Calculated properties

According to r2SCAN+rVV10, the etch step (*N)2TiF2 + HF(g) → (*N)TiF3 + *NH (HF breaking the Ti-N back bond; once the site has reacted with 1 HF; Ti in place of the reacting Si atom; the site also has a dative bond to *NH2) on β-Si₃N₄(0001) surface with 6.0 NH₂ groups and 6.0 NH groups per nm² (cell area 1.50 nm²) (remark: not checked against measurements; a lower adsorbed state, with the proton already passed, may exist) has an energy of adsorption before reaction (negative = favourable) of -0.73 eV.
At the r2SCAN+rVV10 level, the reaction O-H* + ZrCl4 → O-ZrCl3* + HCl (first ligand exchange) on hydroxylated alpha-Al₂O₃ (0001) surface with 15.3 bridging OH groups per square nanometre (1.37 nm² supercell) (remark: not checked against measurements) shows a ΔE_ads before reaction (negative if bound) of -2.69 eV and an E_rxn at the most stable site found (separated products vs. separated reactants) of -1.80 eV.
According to RPBE//r2SCAN+rVV10, the etch step (*O)3Si(OH) + HF(g) → (*O)3SiF + H2O(g) (HF replacing OH, with a neighbouring group of the surface as the proton's relay) on amorphous SiO₂ surface with an OH density of 4.1 nm⁻² (initial first coordination shell of one Si: four O neighbors at 1.60, 1.63, 1.64, 1.64 Å, in-plane cell area 1.45 nm²) (remark: not checked against measurements; one patch of a glass that a learned potential made; one site of one small amorphous model; the surface is metastable, as it has a lower form) has an adsorption energy of the reactant in the initial state, negative when bound of -0.17 eV, a reaction energy ΔE = E(separated products) − E(separated reactants) of -0.41 eV, a reaction energy from the separated reactants to the adsorbed products, before desorption of 0.12 eV and a desorption energy of the volatile product of -0.52 eV.
At the ωB97M-V//r2SCAN+rVV10 level, the ligand transfer F* + Hhfac → hfac* + HF, which hands hfac to a top Hf atom (originally bonded to 6 F) on non-crystalline HfF₄ (1.39 nm² supercell) (remark: not checked against measurements; one site of one small amorphous model) shows an adsorption energy of the reactant in the initial state, negative when bound of -1.47 eV, a reaction energy from the separated reactants to the adsorbed products, before desorption of -0.07 eV and a net reaction energy including product desorption, relative to the separated reactants, for the lowest-energy surface form found of -0.68 eV.
At the r2SCAN+rVV10 level, the reaction PH2C(CH3)3(g) → PHC(CH3)3* + H* (dissociative adsorption) at two bonded surface atoms (bare Si and bare Si) on otherwise H-passivated Si(110) surface (1.25 nm² supercell) (remark: not checked against measurements) shows a ΔE_ads before reaction (negative if bound) of -1.57 eV and a reaction energy from separated reactants to product of -2.19 eV.
According to r2SCAN+rVV10, the reaction O-AlCl2* + H2O → O-AlCl(OH)* + HCl (co-reactant's ligand exchange; following O-H* + AlCl3 → O-AlCl2* + HCl; the grafted Al is bonded to one O and one OH of the surface) on amorphous InGaZnO4 with 6.9 OH per nm² (1.16 nm² cell) (remark: not checked against measurements; one patch of a glass that a learned potential made) has a ΔE_ads before reaction (negative if bound) of -0.98 eV, a net reaction energy including product desorption, from separated reactants to separated products of 0.40 eV, an E_rxn at the most stable site found (separated products vs. separated reactants) of 0.24 eV, a reaction energy from separated reactants to adsorbed products, before desorption of -0.14 eV and a desorption energy of the gas-phase product of 0.53 eV.
According to r2SCAN+rVV10, the reaction B2H6(g) → BH3* + BH3(g) (dissociative adsorption) at the two atoms of one dimer (bare Si and bare Si) on H-precovered Si(001)-(2×1), reaction site excepted, with one Sb atom in the subsurface directly under the site (2.36 nm² supercell) (remark: not checked against measurements) has a ΔE_ads before reaction (negative if bound) of -0.21 eV and a net reaction energy including product desorption, from separated reactants to separated products of 0.91 eV.
According to rev-vdW-DF2//r2SCAN+rVV10, the reaction O-H* + SiMe3(NMe2) → O-SiMe3* + HNMe2 (first ligand exchange) on GaN(0001), with OH on three in four of the top Ga atoms and H2O on the rest (1.05 nm² supercell) (remark: not checked against measurements; the polar slab has an unscreened field) has a ΔE_ads before reaction (negative if bound) of -0.59 eV, a net reaction energy including product desorption, from separated reactants to separated products of -0.44 eV, a reaction energy from separated reactants to adsorbed products, before desorption of -0.72 eV and a desorption energy of the gas-phase product of 0.28 eV.
At the HSE06-D3(BJ)//r2SCAN+rVV10 level, the ligand transfer F* + GeCl4 → Cl* + GeFCl3, which hands Cl to a top Zr atom (originally bonded to 5 F and 3 O) on fluorinated monoclinic ZrO2(-111), with 18.0 F per nm² (1.33 nm² cell) (remark: not checked against measurements; the starting site has a lower form; the surface is metastable, as it has a lower form) shows an adsorption energy of the reactant in the initial state, negative when bound of -0.61 eV, a reaction energy ΔE = E(separated products) − E(separated reactants) of 0.45 eV, a reaction energy from the separated reactants to the adsorbed products, before desorption of 0.19 eV and a desorption energy of the volatile product of 0.27 eV.
According to RPBE//r2SCAN+rVV10, the etch step (*Si)3CH + H2O(g) → (*Si)3C(OH) + H2(g) (H2O replacing H) on 4H-SiC(000-1), with one H on each top C atom (0.98 nm² cell) (remark: not checked against measurements; on the hexagonally stacked one of this polytype's two terraces) has an energy of adsorption before reaction (negative = favourable) of 0.05 eV, a reaction energy ΔEr (free reactants → free products) of 1.58 eV, a reaction energy from separated reactants to adsorbed products of 1.58 eV and a desorption energy E_des of the volatile product of 0.00 eV.
At the rev-vdW-DF2//r2SCAN+rVV10 level, the reaction SiH4(g) → SiH3* + H* (dissociative adsorption) at two neighbouring rebonded atoms at a step's foot (bare Ge and bare Ge) on stepped Si(001)-(2×1) with rebonded SB steps, H-terminated except at the reaction site (4.73 nm² supercell) (remark: not checked against measurements) shows a ΔE_ads before reaction (negative if bound) of -0.45 eV and a reaction energy from separated reactants to product of -1.83 eV.
At the ωB97M-V//r2SCAN+rVV10 level, the ligand transfer F* + Sn(acac)2 → acac* + SnF(acac), which hands acac to a top In atom (originally bonded to 6 F) on (01-12) facet of InF₃ (1.17 nm² supercell) (remark: not checked against measurements; crowded by its periodic images) shows an adsorption energy of the reactant in the initial state, negative when bound of -1.83 eV.
According to rev-vdW-DF2//r2SCAN+rVV10, the etch step CCl4(g) → CCl3 (near the surface, with no covalent bond to it) + Cl (on 1 Co and 1 Si) (CCl4 breaking its C-Cl bond) on CoSi₂(111) (Si/Co/Si top trilayer, no adsorbates) (1.10 nm² supercell) (remark: not checked against measurements) has an adsorption energy of the reactant in the initial state, negative when bound of -0.37 eV.
At the HSE06-D3(BJ)//r2SCAN+rVV10 with a ωB97M-V cluster correction level, the reaction SiCl4(g) + H* → SiCl3* + HCl(g) (exchange with a surface group; the two bonds swap partners) at a surface Ge atom on (111) face of germanium capped with hydrogen atoms (1.25 nm² supercell) (remark: not checked against measurements) shows a ΔE_ads before reaction (negative if bound) of -0.35 eV, a net reaction energy including product desorption, from separated reactants to separated products of 0.23 eV, a reaction energy from separated reactants to adsorbed products, before desorption of 0.01 eV and a desorption energy of the gas-phase product of 0.21 eV.
According to ωB97M-V//r2SCAN+rVV10, the etch step HBr(g) → Br (on 1 Ti) + H (on 1 O) (HBr splitting its H-Br bond, starting over Ti and O) on fluorinated anatase TiO2(001), with 4.7 terminal F per nm² (1.28 nm² supercell) (remark: not checked against measurements) has an adsorption energy of the reactant in the initial state, negative when bound of -0.32 eV and a reaction energy relative to the separated reactants of -0.74 eV.
According to RPBE//r2SCAN+rVV10, the reaction H2S(g) → SH* + H* (dissociative adsorption; SH goes to the In atom and H to the P atom) at two bonded surface atoms (bare In and bare P) on clean InP(110) (1.47 nm² cell) (remark: not checked against measurements) has a pre-reaction adsorption energy (negative = energetically favorable) of -0.32 eV and a reaction energy ΔE (separated reactants → product) of -0.60 eV.
At the RPBE//r2SCAN+rVV10 level, the etch step CHF3(g) → CF2 (near the surface, with no covalent bond to it) + F (on 1 Sn) + H (on 1 O) (CHF3 breaking its C-F bond) on bare rutile SnO₂(110) slab (cell area 1.29 nm²) (remark: not checked against measurements; sensitive to the slab's thickness) shows an energy of adsorption before reaction (negative = favourable) of 0.08 eV.
According to HSE06-D3(BJ)//r2SCAN+rVV10, the reaction O-H* + TiCl4 → O-TiCl3* + HCl (first ligand exchange) on monoclinic HfO₂(-111) with hydroxyl coverages of 2.3 OH/nm² (terminal) and 2.3 OH/nm² (bridging) (1.31 nm² supercell) (remark: not checked against measurements) has a ΔE_ads before reaction (negative if bound) of -2.11 eV, a net reaction energy including product desorption, from separated reactants to separated products of -2.09 eV, a reaction energy from separated reactants to adsorbed products, before desorption of -2.48 eV and a desorption energy of the gas-phase product of 0.40 eV.
According to rev-vdW-DF2//r2SCAN+rVV10, the reaction N-H* + BCl3 → N-BCl2* + HCl (first ligand exchange) on AlN(10-10), with one NH2 on each top Al and one H on each top N (0.93 nm² cell) (remark: not checked against measurements) has a pre-reaction adsorption energy (negative = energetically favorable) of -1.56 eV, a reaction energy after byproduct desorption, relative to the separated reactants of -0.37 eV, a ΔE from infinitely separated reactants to infinitely separated products for the best of the sites tested of -1.13 eV, a reaction energy from isolated reactants to adsorbed products (before desorption) of -1.49 eV and an E_des of the gas-phase product of 1.11 eV.
According to RPBE//r2SCAN+rVV10, the reaction HfCl4 → HfCl3* + Cl* (dissociative adsorption) on uncovered Rh(111) surface (0.99 nm² supercell) (remark: not checked against measurements; its electronic state is in doubt; r2SCAN+rVV10's magnetism here may be an artefact) has a ΔE_ads before reaction (negative if bound) of -0.30 eV, a reaction energy from separated reactants to product of -0.06 eV and a reaction energy at the most stable site found, from separated reactants to product of -0.21 eV.
According to HSE06-D3(BJ)//r2SCAN+rVV10, the reaction Si2H6(g) → Si2H5* + H* (dissociative adsorption) at the two atoms of one dimer (bare Ge and bare Ge) on clean, fully strained Si₀.₇₅Ge₀.₂₅(001)-2×1, lattice-matched in plane to Si (strain −1.0%) (2.36 nm² supercell) (remark: not checked against measurements; one random arrangement of the alloy) has a ΔE_ads before reaction (negative if bound) of -0.75 eV and a reaction energy from separated reactants to product of -2.07 eV.